{"compound": "HfNb2O5", "space_group": "P-1", "method": "DFT (r2SCAN)", "density [g/cm³]": 6.56, "energy above competing phases [meV/atom]": 49, "cohesive energy [eV/atom]": 7.17}
{"compound": "Si3BP5", "space_group": "No. 16", "method": "r²SCAN+rVV10", "net magnetic moment [μB/atom]": 0.0}
{"compound": "Zn2Ga2O5", "space_group": "P63/mmc", "method": "DFT (r2SCAN)", "density [g/cm³]": 5.94, "energy above competing phases [meV/atom]": 90, "cohesive energy [eV/atom]": 4.37}
{"compound": "Sr4Pt5 intermetallic", "space_group": "No. 64", "method": "DFT (r2SCAN)", "density [g/cm³]": 9.78, "cohesive energy [eV/atom]": 4.86, "states at Fermi level [per eV per atom]": 0.327}
{"compound": "tungsten rhenium carbide (WRe3C4)", "space_group": "No. 187", "method": "DFT (r2SCAN)", "formation energy [eV/atom]": 0.1}
{"compound": "nickel hafnium zirconium sulfide (Ni2HfZrS6)", "space_group": "No. 149", "method": "DFT (r2SCAN)", "volume [Å³/atom]": 19}
{"compound": "MgHfAl intermetallic", "space_group": "No. 143", "method": "DFT (r2SCAN)", "volume [Å³/atom]": 20}
{"compound": "chromium ruthenium sulfide (Cr2RuS5)", "space_group": "No. 14", "method": "r²SCAN+rVV10", "formation energy [eV/atom]": -0.8}